Within r2SCAN, Bi3InO6 (space group R-3) is found to have a mean net atomic charge of Bi from Bader analysis of 1.90 e, a mean net atomic charge of In from Bader analysis of 1.96 e and a mean net atomic charge of O from Bader analysis of -1.28 e.
C21H14INO2S (space group P-1) was studied in r2SCAN+rVV10, where its mean net atomic charge of C from Bader analysis equals -0.01 e, its mean net atomic charge of H from Bader analysis equals 0.07 e, its mean net atomic charge of O from Bader analysis equals -1.36 e, its mean net atomic charge of N from Bader analysis equals -1.36 e, its mean net atomic charge of S from Bader analysis equals 3.08 e and its mean net atomic charge of I from Bader analysis equals 0.20 e.
YbFeTeO6 (space group P-31c) was studied in r2SCAN+U, where its mean net atomic charge of Yb from Bader analysis equals 2.27 e, its mean net atomic charge of Fe from Bader analysis equals 1.95 e, its mean net atomic charge of Te from Bader analysis equals 3.46 e and its mean net atomic charge of O from Bader analysis equals -1.28 e.
Within r2SCAN, CdZn2(PO4)2 (space group P-1) is found to have a mean net atomic charge of Cd from Bader analysis of 1.42 e, a mean net atomic charge of Zn from Bader analysis of 1.43 e, a mean net atomic charge of P from Bader analysis of 3.87 e and a mean net atomic charge of O from Bader analysis of -1.50 e.
Within r2SCAN+rVV10, Rb2CdSbH (space group P2_1/m) is found to have a mean net atomic charge of Rb from Bader analysis of 0.75 e, a mean net atomic charge of Cd from Bader analysis of 0.20 e, a mean net atomic charge of Sb from Bader analysis of -1.16 e and a mean net atomic charge of H from Bader analysis of -0.54 e.
Within r2SCAN, Cs2RbBiF6 (space group Fm-3m) is found to have a mean net atomic charge of Cs from Bader analysis of 0.93 e, a mean net atomic charge of Rb from Bader analysis of 0.90 e, a mean net atomic charge of Bi from Bader analysis of 2.20 e and a mean net atomic charge of F from Bader analysis of -0.83 e.
C9H15NOS (space group P-1) was studied in r2SCAN+rVV10, where its mean net atomic charge of C from Bader analysis equals 0.10 e, its mean net atomic charge of H from Bader analysis equals 0.07 e, its mean net atomic charge of O from Bader analysis equals -1.19 e, its mean net atomic charge of N from Bader analysis equals -1.09 e and its mean net atomic charge of S from Bader analysis equals 0.23 e.
MgPd4Bi (space group C2/m) was studied in r2SCAN, where its mean net atomic charge of Mg from Bader analysis equals 1.61 e, its mean net atomic charge of Pd from Bader analysis equals -0.49 e and its mean net atomic charge of Bi from Bader analysis equals 0.36 e.
Within r2SCAN+U, Ni2Fe3Cr(PO4)6 (space group R3) is found to have a mean net atomic charge of Ni from Bader analysis of 1.47 e, a mean net atomic charge of Fe from Bader analysis of 2.07 e, a mean net atomic charge of Cr from Bader analysis of 2.23 e, a mean net atomic charge of P from Bader analysis of 3.90 e and a mean net atomic charge of O from Bader analysis of -1.45 e.
Mn3OF5 (space group Cmmm) was studied in r2SCAN+U, where its mean net atomic charge of Mn from Bader analysis equals 1.75 e, its mean net atomic charge of O from Bader analysis equals -1.17 e and its mean net atomic charge of F from Bader analysis equals -0.81 e.
La4GePSe2 (space group P2/m) was studied in r2SCAN+rVV10, where its mean net atomic charge of La from Bader analysis equals 1.62 e, its mean net atomic charge of Ge from Bader analysis equals -1.86 e, its mean net atomic charge of P from Bader analysis equals -1.82 e and its mean net atomic charge of Se from Bader analysis equals -1.40 e.
Within r2SCAN, TiVW4 (space group C2/m) is found to have a mean net atomic charge of Ti from Bader analysis of 1.25 e, a mean net atomic charge of V from Bader analysis of 0.74 e and a mean net atomic charge of W from Bader analysis of -0.50 e.
BaLaPuO6 (space group P-31c) was studied in r2SCAN+U, where its mean net atomic charge of Ba from Bader analysis equals 1.68 e, its mean net atomic charge of La from Bader analysis equals 2.16 e, its mean net atomic charge of Pu from Bader analysis equals 2.73 e and its mean net atomic charge of O from Bader analysis equals -1.10 e.
Within r2SCAN+U, CsCeZn2Br8 (space group R-3) is found to have a mean net atomic charge of Cs from Bader analysis of 0.89 e, a mean net atomic charge of Ce from Bader analysis of 2.02 e, a mean net atomic charge of Zn from Bader analysis of 1.03 e and a mean net atomic charge of Br from Bader analysis of -0.62 e.
MgZrIn2 (space group I4/mmm) was studied in r2SCAN, where its mean net atomic charge of Mg from Bader analysis equals 1.30 e, its mean net atomic charge of Zr from Bader analysis equals 0.87 e and its mean net atomic charge of In from Bader analysis equals -1.08 e.
CaPb3Cl4F4 (space group P4mm) was studied in r2SCAN, where its mean net atomic charge of Ca from Bader analysis equals 1.69 e, its mean net atomic charge of Pb from Bader analysis equals 1.50 e, its mean net atomic charge of Cl from Bader analysis equals -0.74 e and its mean net atomic charge of F from Bader analysis equals -0.81 e.
Chevrel-phase AgMo6S8 was studied in r2SCAN, where its mean net atomic charge of Ag from Bader analysis equals 0.52 e, its mean net atomic charge of Mo from Bader analysis equals 1.06 e and its mean net atomic charge of S from Bader analysis equals -0.86 e.
Tl2Ga2Sb2O7 (space group P-3m1) was studied in r2SCAN, where its mean net atomic charge of Tl from Bader analysis equals 0.79 e, its mean net atomic charge of Ga from Bader analysis equals 1.96 e, its mean net atomic charge of Sb from Bader analysis equals 1.84 e and its mean net atomic charge of O from Bader analysis equals -1.31 e.
TaSe3 (space group Pmmn) was studied in r2SCAN+rVV10, where its mean net atomic charge of Ta from Bader analysis equals 1.80 e and its mean net atomic charge of Se from Bader analysis equals -0.60 e.
Within r2SCAN+rVV10, C12H30O24Sm2 (space group P-1) is found to have a mean net atomic charge of Sm from Bader analysis of 2.34 e, a mean net atomic charge of H from Bader analysis of 0.53 e, a mean net atomic charge of C from Bader analysis of 0.84 e and a mean net atomic charge of O from Bader analysis of -1.28 e.
Na3Tl3CoO8 (space group R-3m) was studied in r2SCAN, where its mean net atomic charge of Na from Bader analysis equals 0.88 e, its mean net atomic charge of Tl from Bader analysis equals 1.51 e, its mean net atomic charge of Co from Bader analysis equals 1.66 e and its mean net atomic charge of O from Bader analysis equals -1.10 e.
GdThAu2 (space group Pmn2_1) was studied in r2SCAN, where its mean net atomic charge of Gd from Bader analysis equals 1.56 e, its mean net atomic charge of Th from Bader analysis equals 1.69 e and its mean net atomic charge of Au from Bader analysis equals -1.63 e.
Mg4Ga2N (space group I4_1/amd) was studied in r2SCAN, where its mean net atomic charge of Mg from Bader analysis equals 1.61 e, its mean net atomic charge of Ga from Bader analysis equals -1.90 e and its mean net atomic charge of N from Bader analysis equals -2.62 e.
FeCuSb2 (space group P-3m1) was studied in r2SCAN, where its mean net atomic charge of Fe from Bader analysis equals 0.24 e, its mean net atomic charge of Cu from Bader analysis equals -0.03 e and its mean net atomic charge of Sb from Bader analysis equals -0.10 e.